Simulation summary

With OFR2, we obtain for YScCTe (space group P63mc) (on the lattice of YScCSe) a density of states within about 0.2 eV of the Fermi level of 0.155 states/eV per atom.

With LDA, we obtain for Mo₃NbSe₈ (space group P6̄m2) (remark: doubtful: it includes the strain energy of another functional's geometry) a formation energy of -0.75 eV per atom.

With LDA, we obtain for MnRhNiGa (space group Pmmm) a density of states within about 0.2 eV of the Fermi level of 0.445 states/eV per atom, a mean Fermi velocity of 4.008 10⁵ m/s, a spin polarisation near the Fermi level of 6.92 %, a shear modulus (Hill average) of 81.48 GPa, a Young's modulus (Hill average) of 216.8 GPa and a largest spin moment on one atom of 3.388 μB.

With HSE06, we obtain for Co₃CuAl₃ (space group R3m) a calculated band gap of 0.00 eV.